* CrB₄(1 1 0) slab (Immm), d_slab = 7.2 Å: BLYP (remark: doubtful) density of states within about 0.2 eV of the Fermi energy 0.386 states/eV per atom
* CuAu-I ordered InGaAs₂, Si-for-Ga substitution, 1 of 8 replaced: vdW-DF (remark: doubtful: it includes the strain energy of another functional's geometry) substitutional energy 1.29 eV
* CaMn2P2 (P-3m1), (11-20) surface, 3.7 Å film: DFT (PBE) density of states within about 0.2 eV of the Fermi energy 0.567 states/eV per atom, spin polarization near the Fermi level -30.06 %, largest single-site spin moment (m_max) 3.051 μ_B
* zincblende CdO(1 1 0) slab, d_slab = 9.0 Å: DFT (PBE) EA 5.12 eV
* NiPd, (110) film, about 8 Å thick ({100} on the underlying cubic axes), with Cu for the outermost Ni: DFT (r2SCAN) magnetic moment per atom 0.36 μ_B/atom
* Al4PAs2Sb (Cm), (010) surface, 6.1 Å film: optB88-vdW surface energy σ 0.88 J m-2
* ilmenite-type LiNbO₃(0001) slab, d_slab = 18.9 Å: DFT (PBE) EA 2.93 eV [measured: LiNbO3 (R3c): electron affinity = 1.5 eV]
* Rb₈Se₃S (Pm3̄m): DFT (PBE) G_VRH 6.86 GPa, E_VRH 17.71 GPa, ω_max(Γ) of the simulation cell 135.0 cm-1, mixing energy relative to Rb₂Se and Rb₂S in the Fm3̄m structure 1.998 meV atom⁻¹, VRH Poisson's ratio 0.292, longitudinal sound speed in the polycrystalline material 2.770 km s⁻¹
* Na₅MnO₄ (Pmn2₁), N-for-O substitution (site 1 of 3), 6.25% N doping: DFT (PBE) total spin moment ms of the cell 15 μ_B, largest single-site spin moment (m_max) 2.783 μ_B
* InAlPAs (P3m1): HSE06@PBE theoretical bandgap 1.44 eV
* BaCa₂F₆ (C2/m): DFT (PBE) volume per atom 16.1 Å³/atom
* Ni₂In₃, film, in (0001) orientation,, thickness ~10 Å, Au replacing the outermost In atoms: DFT (PBE) density of states within about 0.2 eV of the Fermi energy 0.539 states/eV per atom
* Rb₂BiAsO₆ (Fm3̄m): DFT (LDA) density of states within about 0.4 eV of the Fermi energy 0.573 states/eV per atom, G_VRH 78.76 GPa, E_VRH 174.4 GPa, ω_max(Γ) of the simulation cell 520.9 cm-1, mixing energy relative to RbBiO₃ and RbAsO₃ in the Pm3̄m structure -50.66 meV atom⁻¹, VRH Poisson's ratio 0.107
* CdZnO2 (P3m1), (11-20) surface, 6.9 Å film: PBE+D4 EA 4.89 eV
* InGa₃O₆ (R3), neutral Ga vacancy (site 2 of 3), supercell of 40 atoms: DFT (PBEsol) total spin moment ms of the cell 3 μ_B, largest single-site spin moment (m_max) 0.333 μ_B
* Si₂CGe(1 0 0) slab (Pmn2₁), d_slab = 8.5 Å: DFT (LDA) ionization potential 4.86 eV
* zincblende HgSe(1 1 0) slab (F4̄3m), d_slab = 20.0 Å: hybrid DFT (HSE06) ionization potential 5.81 eV [measured: HgSe (F-43m): ionisation energy = 5.8 eV (photoelectric threshold)]
* V₂FeCoPd₆Ni₆ (I4̄2m): vdW-DF-cx (remark: doubtful: it includes the strain energy of another functional's geometry) mixing energy relative to VFePd₃Ni₃ and VCoPd₃Ni₃ in the P4̄m2 structure 1.867 meV atom⁻¹
* Ta(1 1 1) slab (Im3̄m), d_slab = 5.7 Å: DFT (PBEsol) surface energy σ 2.99 J m-2 [measured: Ta (bcc, Im-3m): mean surface energy = 2.8 J/m²]
* γ-P₃N₅(1 0 0) slab, d_slab = 3.9 Å: SevenNet-0 (machine-learned potential) surface energy σ 1.65 J m-2
* MoSeS, 2D sheet: Stillinger-Weber (force field) (remark: doubtful: the cell and its end members may not have kept one structure) mixing enthalpy ΔH_mix with respect to MoSe₂ and MoS₂ in the same 2D structure 13.62 meV atom⁻¹
* chalcopyrite MgSiAs2 (I-42d), (110) surface, 10.5 Å film: HSEsol ionization potential 5.68 eV
* Fe₂Ni (P3̄m1): PW91 magnetic moment per atom 1.81 μ_B/atom
* Al3P2As (P3m1): DFT (PBE) theoretical largest energy gap near the Fermi level 1.391 eV, theoretical gap between the highest occupied and lowest unoccupied levels 1.391 eV